We ran PBEsol+DMFT on ScMnRh2 (space group P4/mmm) and found that its largest lasting moment of a d shell in the paramagnet is 3.941 μB and its largest instantaneous moment of a d shell is 4.047 μB.

When V2O (space group P-3m1, #164) (cell parameters taken from Ti2O) is calculated with PBEsol+DMFT, the largest lasting moment of a d shell in the paramagnet is 1.033 μB, the largest instantaneous moment of a d shell is 2.161 μB and the mass enhancement of the quasiparticles is 2.346.

When NbHf3CN3 (space group Pm-3m, #221) is calculated with PBEsol+DMFT, the largest lasting moment of a d shell in the paramagnet is 0.140 μB, the largest instantaneous moment of a d shell is 1.613 μB and the mass enhancement of the quasiparticles is 1.084.

We ran PBEsol+DMFT on AuPdSn (space group P4/nmm) (on the lattice of AuInSn) and found that its largest lasting moment of a d shell in the paramagnet is 0.019 μB, its largest instantaneous moment of a d shell is 0.650 μB and its mass enhancement of the quasiparticles is 1.011.

We ran PBEsol+DMFT on NbVPt8 (space group Cmmm) and found that its largest lasting moment of a d shell in the paramagnet is 0.380 μB, its largest instantaneous moment of a d shell is 1.891 μB and its mass enhancement of the quasiparticles is 1.097.

When Zn2Ni3W (space group P4/mmm, #123) is calculated with PBEsol+DMFT, the largest lasting moment of a d shell in the paramagnet is 0.059 μB, the largest instantaneous moment of a d shell is 0.995 μB and the mass enhancement of the quasiparticles is 1.211.

We ran PBEsol+DMFT on Ti3Au2Pb (space group P4/mmm) and found that its largest lasting moment of a d shell in the paramagnet is 0.596 μB, its largest instantaneous moment of a d shell is 1.762 μB and its mass enhancement of the quasiparticles is 1.502.

We ran PBEsol+DMFT on Ti2CN (space group Pnnm) (on the lattice of Zr2CN) and found that its largest lasting moment of a d shell in the paramagnet is 0.072 μB, its largest instantaneous moment of a d shell is 1.485 μB and its mass enhancement of the quasiparticles is 1.167.

We ran PBEsol+DMFT on HfTi2InB (space group P4/mmm) and found that its largest lasting moment of a d shell in the paramagnet is 0.199 μB, its largest instantaneous moment of a d shell is 1.605 μB and its mass enhancement of the quasiparticles is 1.194.

When AlCoMn2 (space group F-43m, #216) (ε_biax = -3% in the (110) plane) is calculated with PBEsol+DMFT, the largest lasting moment of a d shell in the paramagnet is 2.879 μB and the largest instantaneous moment of a d shell is 3.211 μB.

When NiFe2Mn2 (space group I4mm, #107) (uniaxial strain ε = +0.5% along [001]) is calculated with PBEsol+DMFT, the largest lasting moment of a d shell in the paramagnet is 3.591 μB and the largest instantaneous moment of a d shell is 3.734 μB.

When VSrO2 (space group R-3m, #166) is calculated with PBEsol+DMFT (remark: not the ground state), the largest lasting moment of a d shell in the paramagnet is 2.919 μB and the largest instantaneous moment of a d shell is 2.996 μB.

We ran PBEsol+DMFT on Ir2Nb2Sr (space group I4/mmm, #139) and found that its largest lasting moment of a d shell in the paramagnet is 0.112 μB, its largest instantaneous moment of a d shell is 1.748 μB and its mass enhancement of the quasiparticles is 1.078.

We ran PBEsol+DMFT on Pt2Nb (space group Immm, #71) and found that its largest lasting moment of a d shell in the paramagnet is 0.105 μB, its largest instantaneous moment of a d shell is 1.718 μB and its mass enhancement of the quasiparticles is 1.060.

When hexagonal FeGe (space group P6/mmm) is calculated with PBEsol+DMFT, the largest lasting moment of a d shell in the paramagnet is 1.208 μB, the largest instantaneous moment of a d shell is 2.022 μB and the mass enhancement of the quasiparticles is 2.946.

When AuNiIrBa (space group R3m, #160) is calculated with PBEsol+DMFT, the largest lasting moment of a d shell in the paramagnet is 0.185 μB, the largest instantaneous moment of a d shell is 1.000 μB and the mass enhancement of the quasiparticles is 1.322.

When Al2NiCo (space group Cm, #8) is calculated with PBEsol+DMFT, the largest lasting moment of a d shell in the paramagnet is 0.146 μB, the largest instantaneous moment of a d shell is 1.350 μB and the mass enhancement of the quasiparticles is 1.304.

We ran PBEsol+DMFT on PtMn3As (space group P-4m2, #115) and found that its largest lasting moment of a d shell in the paramagnet is 3.604 μB and its largest instantaneous moment of a d shell is 3.759 μB.

We ran PBEsol+DMFT on Co2LaB2 (space group I4/mmm, #139) (at a pressure of 3 GPa) and found that its largest lasting moment of a d shell in the paramagnet is 0.030 μB, its largest instantaneous moment of a d shell is 1.413 μB and its mass enhancement of the quasiparticles is 1.148.

We ran PBEsol+DMFT on A15 Mo3Ge (space group Pm-3n) and found that its largest lasting moment of a d shell in the paramagnet is 0.018 μB, its largest instantaneous moment of a d shell is 1.748 μB and its mass enhancement of the quasiparticles is 1.105.

We ran PBEsol+DMFT on RuHfI6 (space group P-31m, #162) and found that its largest lasting moment of a d shell in the paramagnet is 0.000 μB and its largest instantaneous moment of a d shell is 1.201 μB.

When Ni3Rh2 (space group Immm, #71) (ε_biax = -1.5% in the (100) plane) is calculated with PBEsol+DMFT, the largest lasting moment of a d shell in the paramagnet is 0.244 μB, the largest instantaneous moment of a d shell is 1.260 μB and the mass enhancement of the quasiparticles is 1.628.

When C54 TiSi2 (space group Fddd) (-1.2% uniaxial strain along [100]) is calculated with PBEsol+DMFT, the largest lasting moment of a d shell in the paramagnet is 0.077 μB, the largest instantaneous moment of a d shell is 1.639 μB and the mass enhancement of the quasiparticles is 1.096.

When TiFeNiAl (space group F-43m) (+4.5% biaxial strain in the (001) plane, other dimensions held) is calculated with PBEsol+DMFT, the largest lasting moment of a d shell in the paramagnet is 0.668 μB, the largest instantaneous moment of a d shell is 1.813 μB and the mass enhancement of the quasiparticles is 1.802.

When ReV3 (space group Fm-3m, #225) is calculated with PBEsol+DMFT, the largest lasting moment of a d shell in the paramagnet is 0.293 μB, the largest instantaneous moment of a d shell is 1.899 μB and the mass enhancement of the quasiparticles is 1.249.

When D022 MoNi3 (space group I4/mmm) is calculated with PBEsol+DMFT, the largest lasting moment of a d shell in the paramagnet is 0.218 μB, the largest instantaneous moment of a d shell is 1.801 μB and the mass enhancement of the quasiparticles is 1.313.

We ran PBEsol+DMFT on Sn2Ni2ScLa (space group P-3m1, #164) and found that its largest lasting moment of a d shell in the paramagnet is 0.055 μB, its largest instantaneous moment of a d shell is 0.988 μB and its mass enhancement of the quasiparticles is 1.186.

When C54 titanium digermanide (space group Fddd, #70) is calculated with PBEsol+DMFT, the largest lasting moment of a d shell in the paramagnet is 0.063 μB, the largest instantaneous moment of a d shell is 1.637 μB and the mass enhancement of the quasiparticles is 1.117.

When Ni2ScLa (space group Amm2, #38) is calculated with PBEsol+DMFT, the largest lasting moment of a d shell in the paramagnet is 0.042 μB, the largest instantaneous moment of a d shell is 1.000 μB and the mass enhancement of the quasiparticles is 1.107.

We ran PBEsol+DMFT on RhTaZr2 (space group P4/mmm, #123) and found that its largest lasting moment of a d shell in the paramagnet is 0.029 μB, its largest instantaneous moment of a d shell is 1.219 μB and its mass enhancement of the quasiparticles is 1.019.

We ran PBEsol+DMFT on Mg2MnRuAl2 (space group Cmmm) and found that its largest lasting moment of a d shell in the paramagnet is 2.763 μB and its largest instantaneous moment of a d shell is 3.035 μB.

We ran PBEsol+DMFT on TiHf2Mg (space group P4/mmm, #123) and found that its largest lasting moment of a d shell in the paramagnet is 0.082 μB, its largest instantaneous moment of a d shell is 1.619 μB and its mass enhancement of the quasiparticles is 1.034.